Calculations on one impact of a neutral 5 eV Cl atom on bare W(110) (incident along the normal, on a line that passes 0.87 Å from W at the top and 0.84 Å from W 2.1 Å below the top, slab at 0 K) with r2SCAN molecular dynamics (remark: the total energy wasn't well conserved; one trajectory, not a mean) yield a greatest recoil energy of any of the slab's W atoms of 2.37 eV.